First-principles data

* GaTeCl [P2_1/m]: HSE06+D3 lowest optical phonon at the zone centre (negative if imaginary) 40.25 cm⁻¹
* NiPd3In2 [P-3m1], fixed NiCu3In2 cell: HSE06 lowest optical phonon at the zone centre (negative if imaginary) 87.68 cm⁻¹
* Nb3Ru4Al [I4/mmm]: HSE06 lowest optical phonon at the zone centre (negative if imaginary) 132.4 cm⁻¹
* LaAuO3 [R-3c]: MACE-MPA-0 (machine-learned potential) lowest optical phonon at the zone centre (negative if imaginary) -175.4 cm⁻¹